First-principles data

formula; theory; remark; reaction energy for separately adsorbed reactants and products [eV]
Langmuir–Hinshelwood step cyclo[CCHCHCHCH](a) + O(a) → cyclo[CCCHCHCH](a) + OH(a) over Ir(100); optB88-vdW//rev-vdW-DF2; not checked against measurements; -0.07
Langmuir–Hinshelwood step cyclo[CCHCHCHCHCH](a) + O(a) → cyclo[CCCHCHCHCH](a) + OH(a) over Rh(100); r²SCAN+rVV10//rev-vdW-DF2; not checked against measurements; -0.05